First-principles data

r2SCAN gives RuHfBa2O6 (space group P4/mmm) (-0.8% equibiaxial strain in (001)) (remark: not the ground state) an average DOS within approximately ±0.2 eV of the Fermi level of 0.175 states/eV per atom, a spin polarisation near the Fermi level of -87.49 %, a largest on-site spin moment of 1.424 μ_B and a ⟨σ_∥⟩ (tension positive) of -2.504 GPa.
LDA predicts that BeFeNi2 (space group P4/mmm) (+2.25% biaxial strain in the (001) plane) has an average DOS within approximately ±0.2 eV of the Fermi level of 0.605 states/eV per atom, a spin polarisation near the Fermi level of -25.35 % and a largest on-site spin moment of 2.515 μ_B.
PBE gives Sn2Cu5Ag (space group Pm) (ε_[001] = +0.8%, uniaxial) an average DOS within approximately ±0.2 eV of the Fermi level of 0.276 states/eV per atom, a strain energy per atom of 0.244 meV per atom and a uniaxial normal stress (compression negative) of 0.672 GPa.
PBE gives delta-TaN an average DOS within approximately ±0.2 eV of the Fermi level of 0.425 states/eV per atom, a Voigt–Reuss–Hill shear modulus of 118.4 GPa, an aggregate Young's modulus Y (VRH) of 317.6 GPa, an elastic stiffness constant C11 of 720.3 GPa, an elastic stiffness constant C12 of 139.6 GPa and an elastic stiffness constant C44 of 58.27 GPa. As measured, TaN (hcp) has a Young's modulus of 575.6 GPa.
PBE predicts that Nb2TiN3 (space group P-3m1) has an average DOS within approximately ±0.2 eV of the Fermi level of 0.456 states/eV per atom.
r2SCAN gives AgK2F4 (space group I4/mmm) (+1.5% equibiaxial strain in (110)) an average DOS within approximately ±0.2 eV of the Fermi level of 0.341 states/eV per atom, a strain energy per atom of 0.906 meV per atom and a ⟨σ_∥⟩ (tension positive) of 0.739 GPa.
PBE gives Fe2Co (space group Fmmm) an average DOS within approximately ±0.2 eV of the Fermi level of 0.663 states/eV per atom, an average band velocity magnitude at E_F of 3.894 10⁵ m/s, a spin polarisation near the Fermi level of -41.02 % and a largest on-site spin moment of 2.523 μ_B.
MS2 gives Al2RhLi (space group Fm-3m) an average DOS within approximately ±0.2 eV of the Fermi level of 0.367 states/eV per atom and an average band velocity magnitude at E_F of 8.266 10⁵ m/s.
SCAN predicts that GaBAsSb (space group R3m) has an average DOS within approximately ±0.2 eV of the Fermi level of 0.340 states/eV per atom and an average band velocity magnitude at E_F of 9.504 10⁵ m/s.
PBE gives GaCuSSe (space group P3m1) ((11-20) biaxial strain, ε_∥ = +1%, ε_⊥ = 0) an average DOS within approximately ±0.2 eV of the Fermi level of 0.274 states/eV per atom, an average band velocity magnitude at E_F of 2.380 10⁵ m/s, a strain energy per atom of 1.825 meV per atom and a ⟨σ_∥⟩ (tension positive) of 1.386 GPa.
PBEsol gives Co2Ta (space group I4/mmm) (9 GPa) an average DOS within approximately ±0.2 eV of the Fermi level of 1.623 states/eV per atom, an average band velocity magnitude at E_F of 1.640 10⁵ m/s, a spin polarisation near the Fermi level of -68.43 % and a largest on-site spin moment of 0.793 μ_B.
GFN1-xTB (tight binding) predicts that NbWSe2S2 (space group P3m1) has an average DOS within approximately ±0.2 eV of the Fermi level of 0.770 states/eV per atom.
PBE gives CoNi2Cu3 (space group Pmmm) an average DOS within approximately ±0.2 eV of the Fermi level of 0.808 states/eV per atom, a spin polarisation near the Fermi level of -54.71 % and a largest on-site spin moment of 1.739 μ_B.
PBEsol gives Zn3Rb2GeAs4 (space group C222) ((001) biaxial strain, ε_∥ = +2%, ε_⊥ = 0) (remark: doubtful) an average DOS within approximately ±0.2 eV of the Fermi level of 0.129 states/eV per atom.
PBE+D3(BJ) gives Pt3SSe3Te2 (space group P3m1) (+1.5% biaxial strain in the (0001) plane, other dimensions held) (remark: doubtful) an average DOS within approximately ±0.2 eV of the Fermi level of 0.299 states/eV per atom.
LDA predicts that hcp Co has an average DOS within approximately ±0.2 eV of the Fermi level of 0.823 states/eV per atom, a spin polarisation near the Fermi level of -58.28 % and a largest on-site spin moment of 1.591 μ_B. When Co (P63/mmc) is measured, the ordered moment is 1.72 μB (for Co, 0 K, neutron diffraction).